DFT results

monoclinic HfO2 in P2_1/c, Rh_{i}, net spin moment: 1 μB for charge +2, 0 μB for charge +1 by DD-r2SCAN => mass-weighted atomic displacement between the relaxed +2 and +1 charge states 2.44 amu^½ Å, largest atomic displacement between the +2 and +1 charge states 0.16 Å